Calculated properties

PBEsol run on YScGeO5 (C2/c) finished: calculated band gap Eg = 3.5 eV
WC+SOC run on LaNi2Mg (R-3m) finished: DOS within ~0.2 eV of EF = 0.651 states/eV per atom, Fermi velocity averaged over the Fermi surface = 3.382 10⁵ m/s
MACE-MPA-0 (machine-learned potential) run on Nb4Ti3Mo2 (P-3m1) finished: incompressibility = 151 GPa
HSE06 run on BaSrIrNiO6 (F-43m) finished: maximum zone-centre phonon frequency ω_max of the modelled cell = 788.6 1/cm, maximum site-projected spin moment = 1.793 Bohr magnetons
HSE06 run on LuInSe2 (R3m) (remark: without LO-TO splitting) finished: highest Γ-point phonon frequency = 166 1/cm
PET-MAD-S 1.6 (machine-learned potential) run on FrBiF6 (R-3) finished: stiffness matrix element C11 = 37.11 GPa, stiffness matrix element C12 = 17.36 GPa, stiffness matrix element C13 = 9.02 GPa, stiffness matrix element C33 = 48.25 GPa, stiffness matrix element C44 = -13.04 GPa
PBEsol run on PtAu5 (C2/m), P = 12 GPa finished: average volume per atom = 16 A^3/atom
PBEsol run on MoNiAl (Imma) finished: DOS within ~0.2 eV of EF = 0.570 states/eV per atom, shear modulus (VRH average) = 128.4 GPa, VRH Young's modulus = 322.2 GPa, direction-averaged ωp = 3.403 eV, orientationally averaged ρλ figure of merit = 14.74 10⁻¹⁶ Ω m², Voigt-Reuss-Hill Poisson ratio ν_VRH = 0.255
PBEsol run on YZrBi (I4/mmm) (remark: without LO-TO splitting) finished: highest Γ-point phonon frequency = 205 1/cm
rVV10+U run on LiFeF6 (R-3), on the lattice of LiOsF6 finished: magnetization M = 0.4 μB per atom
PBEsol run on FrYO2 (P6_3/mmc) (remark: without LO-TO splitting) finished: highest Γ-point phonon frequency = 477 1/cm
r2SCAN run on Ba3Sc4O9 (R-3), +4.5% (11-20) biaxial strain finished: calculated band gap Eg = 3.8 eV
SevenNet-0+D3(BJ) (machine-learned potential) run on LiAg3TiSe3S (R3m) finished: average volume per atom = 24 A^3/atom
r2SCAN+D3(BJ) run on La4Se3SF4 (Fmm2) finished: hole effective mass mh* harmonically averaged over directions = 0.602 m_0
PET-OMAD-S+D3(BJ) (machine-learned potential) run on NaInO2 (R3m) finished: average volume per atom = 12 A^3/atom
r2SCAN+D3(BJ) run on Hf2TiS6 (P-3m1), +1% biaxial strain in the (0001) plane finished: calculated band gap Eg = 0.6 eV
GFN1-xTB (tight binding) run on Ge5Si (P3m1), +1.6% uniaxial strain along [0001] finished: calculated direct band gap = 0.176 eV
HSE06 run on LiZrRhSn (F-43m) finished: calculated direct band gap = 2.348 eV
r2SCAN+rVV10 run on Pt3TeSOSe3 (Cm) finished: density = 9.121 g/cm3, mean NN distance = 2.373 Å, cell length a = 12.36 Å, lattice constant b = 3.662 Å, lattice constant c = 8.123 Å, β (conventional cell) = 98.82 °
LDA run on CsGaSe2 (C2/c) (remark: doubtful) finished: electron effective mass m* = 0.54 m_0
r2SCAN run on Pd7PtB4 (Cm) finished: average volume per atom = 13 A^3/atom
HSE06 run on TaNb2Mn (Immm) finished: calculated band gap Eg = 0.0 eV
HSE06 run on Sr2CaPbTe4 (P2/m) finished: average volume per atom = 36 A^3/atom
BLYP run on BaLa2Pt (R3m) (remark: doubtful: it includes the strain energy of another functional's geometry) finished: formation energy per atom = -0.7 eV/atom
r2SCAN run on TiGe3N4O2 (P1) finished: maximum zone-centre phonon frequency ω_max of the modelled cell = 900.0 1/cm, mixing enthalpy with respect to Cmc21 Ge2N2O and Cmc21 Ti2N2O = 26.29 meV/atom
PBEsol run on Ag3AuSn2 (P-3m1), on the lattice of Pd3AuSn2 finished: calculated band gap Eg = 0.0 eV
PBEsol run on LaMg2Ag4 (I4/mmm), on the lattice of SrMg2Ag4 finished: phonon-induced electrical resistivity parallel to the basal plane at 300 K = 20.22 uOhm cm, e-ph resistivity at 300 K (I ∥ c) = 17.53 uOhm cm, e-ph coupling constant = 0.420, average distance an electron travels between collisions at 300 K = 7.408 nm
RPA@r2SCAN run on MgCdO2 (R3m) finished: formation energy per atom = -2.0 eV/atom
HSE06 run on RbCoF6 (R-3m), at the lattice parameters of RbIrF6 finished: maximum site-projected spin moment = 1.720 Bohr magnetons
PBEsol run on SnHgS2 (P3m1) finished: density = 6.025 g/cm3, mean NN distance = 2.785 Å, cell length a = 3.625 Å, average of the 6 shortest interatomic distances from the Sn site = 2.569 Å
HSE06 run on CoMoN2 (P63mc) finished: DOS within ~0.2 eV of EF = 0.097 states/eV per atom, spin polarisation in the vicinity of the Fermi level = -40.83 %, maximum site-projected spin moment = 2.379 Bohr magnetons
LDA run on AgCuHgSnTe4 (I-4) finished: average volume per atom = 31 A^3/atom